DFT results

crystal & functional & remark & result \\
\hline
monoclinic Lu2SiO5(10-1)/cubic InP(110) junction & r²SCAN+rVV10 & - & separation work 0.579 J m⁻²; shortest film–substrate distance 2.20 Å; interface dipole 0.361 eV \\
tetragonal WO3(001)/cubic Lu2O3(100) junction & r²SCAN+rVV10 & - & separation work 1.26 J m⁻²; shortest film–substrate distance 1.89 Å; interface dipole 0.368 eV \\
P4/mbm V3B2(100) on P42/mnm MgSb2O6(001) & r²SCAN+rVV10 & this method failed a lab check: work of separation & separation work 5.01 J m⁻² \\
cubic Cu3Au(110)/cubic LaSn3(110) junction & r²SCAN+rVV10 & - & separation work 2.22 J m⁻²; shortest film–substrate distance 2.52 Å; work function of Cu3Au minus that of LaSn3 0.336 eV \\
I-42d CuBSe2(110) on P2/c MgWO4(110) & r²SCAN+rVV10 & - & separation work 0.660 J m⁻²; shortest film–substrate distance 1.44 Å; interface dipole 1.01 eV \\
rhombohedral LaAlO3(10-14)/monoclinic La2Si2O7(011) junction & r²SCAN+rVV10 & - & separation work 1.08 J m⁻²; shortest film–substrate distance 2.28 Å; interface dipole 1.99 eV \\
cubic Rb2TeCl6(111)/monoclinic V2O5(001) junction & r²SCAN+rVV10 & - & separation work 0.223 J m⁻²; shortest film–substrate distance 2.99 Å; interface dipole -1.20 eV \\
PbFCl-type NdOCl(001)/cubic C(100) junction & r²SCAN+rVV10 & - & separation work 0.478 J m⁻²; shortest film–substrate distance 2.91 Å; interface dipole 0.0312 eV \\
cubic BaS(100)/hexagonal GaN(10-10) junction & r²SCAN+rVV10 & - & separation work 0.740 J m⁻²; shortest film–substrate distance 2.42 Å; interface dipole -1.66 eV \\
cubic Si(110)/tetragonal SrCu2O2(100) junction & r²SCAN+rVV10 & - & separation work 1.45 J m⁻²; shortest film–substrate distance 1.70 Å; interface dipole 1.88 eV \\
cubic ZnSe(111)A/trigonal AgScSe2(0001) junction & r²SCAN+rVV10 & - & separation work 1.01 J m⁻²; shortest film–substrate distance 2.58 Å; interface dipole 0.946 eV \\
Fm-3m CaF2(111) on R-3m NaLuS2(0001) & r²SCAN+rVV10 & - & separation work 0.472 J m⁻²; shortest film–substrate distance 2.41 Å; interface dipole 1.15 eV \\
cubic CaO(100)/cubic RuSi(100) junction & r²SCAN+rVV10 & - & separation work 1.47 J m⁻²; shortest film–substrate distance 2.26 Å; interface dipole -1.88 eV \\
P42/mnm MgF2(101) on R-3c GaF3(11-20) & r²SCAN+rVV10 & - & separation work 1.69 J m⁻²; shortest film–substrate distance 1.93 Å; interface dipole -1.84 eV \\
cubic SrF2(111)/tetragonal Ga2Te5(100) junction & r²SCAN+rVV10 & - & separation work 0.189 J m⁻²; shortest film–substrate distance 3.25 Å; interface dipole 0.139 eV \\
rutile IrO2(110)/orthorhombic BaTiO3(100) junction & r²SCAN+rVV10 & this method failed a lab check: work of separation & separation work 2.17 J m⁻² \\